Simulation summary

Task: estimate the DFT-PBEsol result for the band of the symmetric C-H stretch of CH3 bonded to N (2 modes per cell) at the reacting site before the step O-Hf(C5H5)(NMe2)(OH)* + H2O → O-Hf(C5H5)(OH)2* + HNMe2 (earlier: HfCp(NMe2)3 binds at O-H and loses NMe2 as HNMe2, then H2O replaces the grafted group's NMe2 with OH, releasing HNMe2) on SiO₂(101) (α-cristobalite, 4.9 single silanols/nm²) (1.6 nm² cell) (remark: such values missed their lab check in r2SCAN+rVV10).
Answer: ω_harm (intensity-weighted mean) 2874 cm⁻¹

Task: estimate the RPBE at r2SCAN's lattice result for an O–Si defect pair (Oᵢ–Si_Hf) in HfO₂ (space group No. 29) (charge -2, at a 3-fold site of O, C1 symmetry, local vibrational mode: the 3rd highest of 3 found about its light atoms) (remark: its lab check passed, but had no case like this; may lie within the host's longitudinal optical band).
Answer: harmonic wavenumber ν̃ 802 cm⁻¹

Task: estimate the r2SCAN+rVV10 result for a gain peak (mostly the antisymmetric C-H stretch of CH2 bonded to two C) in the infrared difference spectrum (after less before, reacting groups only, field normal to the surface, 20 cm-1 line width) of the step Ru(EtCp)2 → C14H17Ru* + H* (Ru(EtCp)2 dissociates at a C-H bond of an ethyl's CH3) on clean Ir(111) (1.0 nm² cell) (remark: such values missed their lab check in r2SCAN+rVV10; the product may have lower forms).
Answer: band position (harmonic approximation) 3003 cm⁻¹

Q: What does r2SCAN+rVV10 give for a loss peak (mostly the umbrella of CH3 bonded to three Ru) in the infrared difference spectrum (after less before, reacting groups only, field normal to the surface, 20 cm-1 line width) of the step Me* → CH2* + H* (earlier: Me is adsorbed alone) on clean Ru(0001) (1.0 nm² cell) (remark: such values missed their lab check in r2SCAN+rVV10; the product may have lower forms)?
A: The band position (harmonic approximation) is 1190 cm⁻¹.

Q: What does r2SCAN+rVV10 give for the band of the skeletal bend at C bonded to two C and O (mixed with the rock of CH3 bonded to C; C-C stretch of CH bonded to two C; the highest in wavenumber of 4 such; 2 modes per cell) at the reacting site after the step Si-H* + Ir(acac)3 → Si-Ir(acac)2* + Hacac on H-saturated Si(100)-2×1 (two H per dimer, one on each Si) (1.2 nm² cell) (remark: the product may have lower forms)?
A: The ω_harm (intensity-weighted mean) is 945 cm⁻¹.

Q: What does DFT-PBEsol give for the band of the rock of CH3 bonded to C (mixed with the C-C stretch of CH3 bonded to C; the 3rd highest in wavenumber of 4 such; 2 modes per cell) at the reacting site before the step O-AlMe(OiPr)* + H2O → O-Al(OH)(OiPr)* + CH4 (earlier: AlMe2(OiPr) monomer binds at O-H and loses Me as CH4) on amorphous InGaZnO4 with 6.9 OH per nm² (1.2 nm² cell) (remark: such values missed their lab check in r2SCAN+rVV10; one small patch, and a learned potential made the glass)?
A: The ω_harm (intensity-weighted mean) is 899 cm⁻¹.

Q: What does r2SCAN+rVV10 give for the band of the Si-N stretch of NH bonded to Hf and Si (mixed with the Si-N stretch of NH2 bonded to Si; one mode per cell) at the reacting site after the step N-H* + HfCl4 → N-HfCl3* + HCl on (101̄0) surface of β-Si₃N₄ bearing 4.5 NH₂ and 4.5 NH per square nanometer (1.3 nm² cell) (remark: such values missed their lab check in r2SCAN+rVV10; the product may have lower forms)?
A: The band position (harmonic approximation) is 885 cm⁻¹.

Task: estimate the DFT-r2SCAN result for a Zr–Al defect pair (ZrLa–AlLa) in hexagonal La₂O₃ (charge +1, C1 but nearly Cs symmetry, local vibrational mode: the 2nd highest of 4 found about its light atoms) (remark: its lab check passed, but had no case like this).
Answer: harmonic wavenumber ν̃ 700 cm⁻¹

Task: estimate the PBEsol at r2SCAN's lattice result for Ca on Ga's site next to Si on Ga's site in wurtzite GaN (space group P63mc) (charge 0, C1 symmetry, local vibrational mode: the 3rd highest of 9, mainly a stretch of N-Si) (remark: may lie within the host's longitudinal optical band).
Answer: harmonic wavenumber ν̃ 745 cm⁻¹

Q: What does HSE06 at r2SCAN's lattice give for a N–Sc defect pair (Nᵢ–Sc_Al) in wurtzite AlN (space group No. 186) (charge 0, Cs symmetry, local vibrational mode: the only one, mainly a stretch of N-N)?
A: The harmonic wavenumber ν̃ is 1375 cm⁻¹.